DFT-PBEsol run on monoclinic TlNi₃O₆ [C2/m, No. 12] finished: Debye temperature from elastic constants = 314.4 K